Task: estimate the r²SCAN result for AuIrSe2 (R-3m).
Answer: bulk elastic modulus 106 GPa

Task: estimate the r²SCAN result for In4Sn3O12 (P1).
Answer: mh* (24° from a*) 5.1 m_e, hole effective mass at 24° from [1−10] 8.4 m_e and hole effective mass at 21° from [11−1] 15 m_e

Q: What does r²SCAN give for In5Sb (Cmmm)?
A: The Fermi-level density of states is 0.51 per eV per atom.

Task: estimate the r²SCAN result for Mg2FeRuGe2 (Ibam).
Answer: average volume per atom 17 Å^3/atom

Q: What does r²SCAN give for Pb7Cl2F12 (P-6)?
A: The F 2p orbital occupancy per atom is 5.6 and the centroid of the occupied F 2p PDOS (E_VBM = 0) is -2.82 eV.

Q: What does r²SCAN give for Ni6RhPt5 (Immm)?
A: The average Bader volume of Ni is 9.9 Å3, the average Bader volume of Rh is 14.3 Å3 and the average Bader volume of Pt is 16.4 Å3.

Q: What does r²SCAN give for Hf2CS (R3m)?
A: The calculated energy gap including spin-orbit interaction is 0.00 eV.

Q: What does r2SCAN+rVV10 give for RbAcSnS3 (P21/m)?
A: The ΔE(VB1–VB2) is 0.70 eV.

Task: estimate the r²SCAN result for NaBaY(BO3)2 (R-3).
Answer: electron band mass 0.53 m_e

Task: estimate the r2SCAN+U result for AlV2O4 (I41/amd).
Answer: Fermi-level density of states 0.12 per eV per atom

Task: estimate the r2SCAN+U result for FeSiP3O11 (R-3c).
Answer: spacing between the uppermost valence band and the next one of like spin 0.00 eV

Task: estimate the r2SCAN+rVV10 shifted to the HSE06 gap result for C10H8N6O4Tl2 (P21/c).
Answer: energy at which direct absorption first reaches 1 per micrometre 3.37 eV, calculated absorption edge offset above Eg 0.09 eV, energy at which direct absorption first reaches 10 per micrometre 4.24 eV, linear absorption coefficient (direct transitions, 589 nm) 0.00 per μm and ideal PCE at 0.5 μm absorber thickness (direct transitions only) 1.8 %